Simulation summary

When a (01-15)-oriented surface of C2Cd3O6 in R-3c is calculated with r2SCAN meta-GGA (remark: perhaps lowered by a distortion), the γ_surf is 0.22 J m⁻². We ran HSE06 hybrid DFT on As3GaO6 in P-62c and found that its formation energy per atom is -1.35 eV atom⁻¹. We ran r2SCAN+U+rVV10 on copper dinitrate in Pmn2_1 and found that its theoretical density is 2.80 g/cm^3 and its energy relative to competing phases is -74 meV per atom. When AlAs2Ga in Pna2_1 is calculated with HSE06 hybrid DFT, the computed band gap is 1.98 eV. When B-ditantalum pentoxide in C2/c is calculated with TASK, the computed offset of the lowest direct gap above the band gap from the TASK meta-GGA is 0.18 eV. We ran DFT (PBEsol) on a (3 0 1)-oriented surface of Pd2SiY in Pnma and found that its E_vac − E_F is 4.08 eV. We ran r2SCAN+rVV10 on CdF6Ni in R-3 and found that its theoretical density is 4.99 g/cm^3, its energy relative to competing phases is -101 meV per atom and its atomization energy per atom is 3.46 eV atom⁻¹. When a neutral O-site vacancy (v_O) in NiO18V11 in P1 is calculated with r2SCAN meta-GGA, the M_tot(with vacancy) − M_tot(pristine) is 2 Bohr magnetons. We ran DFT-LDA on Ni2Cu4Sn5 in C2/c and found that its shear modulus is 54 GPa and its Young's modulus is 141 GPa. When the (100) surface of NdInO3 in Pnma (against: InP) is calculated with band alignment (HSE06, as a correction to r2SCAN) (remark: about 0.5 eV less on a face of like energy; 4f levels left out), the HSE06 VBO for holes coming from InP is 1.21 eV and the HSE06 barrier min(Φ_e, Φ_h) for injection from InP at the most stable surface is 1.21 eV. We ran r2SCAN, from the Fermi surface on Co3GaHfTa in Cmc2_1 and found that its average plasma frequency is 1.47 eV. When Rh2SrTh in Pmmn is calculated with r2SCAN meta-GGA, the theoretical density is 8.78 g/cm^3, the energy relative to competing phases is 0 meV per atom and the DOS(E_F) is 0.37 per eV per atom. We ran r2SCAN meta-GGA on Al2C3CaZr4 in P-3m1 and found that its theoretical density is 4.73 g/cm^3, its energy relative to competing phases is 115 meV per atom, its atomization energy per atom is 6.16 eV atom⁻¹ and its DOS(E_F) is 0.39 per eV per atom. We ran HSEsol on BiIn31S32Sn8 in R3 and found that its average volume per atom is 26.5 Å³ per atom. When BCr3Si5 in Pmmm is calculated with r2SCAN meta-GGA, the theoretical density is 5.19 g/cm^3, the energy relative to competing phases is 20 meV per atom, the atomization energy per atom is 4.71 eV atom⁻¹ and the DOS(E_F) is 0.10 per eV per atom. When Bi16Se3 in R-3m is calculated with r2SCAN+D4, the theoretical density is 9.09 g/cm^3, the energy relative to competing phases is 13 meV per atom and the DOS(E_F) is 0.14 per eV per atom. We ran RPBE on AsGeNi2 in P-6m2 (slab: large) and found that its carbon adsorption energy calculated with the RPBE functional is 3.40 eV, its E_ads of CH3 (RPBE) is 0.52 eV and its DFT-RPBE adsorption energy of atomic carbon minus that of CH3 is 2.88 eV. We ran r2SCAN meta-GGA on AgAl2GaP2S2 in Pmc2_1 and found that its computed band gap is 2.20 eV. We ran HSE06 hybrid DFT on As8Ga9N in P1 and found that its computed band gap is 0.73 eV. We ran HSE06 hybrid DFT on Ni3Sb4Zr3 in I-43d and found that its computed minimum direct energy gap is 0.88 eV. We ran r2SCAN+U on Mg3O16RuW4 in P2/c and found that its average volume per atom is 10.9 Å³ per atom. We ran r2SCAN meta-GGA on Al12AsIO24Sr8 in P-43m and found that its average volume per atom is 18.0 Å³ per atom. We ran r2SCAN meta-GGA on a (0 0 1)-oriented surface of O7Sr3Ti2 in P4/mmm and found that its γ_surf is 0.75 J m⁻². We ran the study of doping limits (r2SCAN, against HSE06's band edges) on CaAl2Si2-type As2BaMg2 and found that its E_F − E_V at the p-type doping limit is -0.07 eV and its E_CBM − E_pin for n-type doping is -0.68 eV.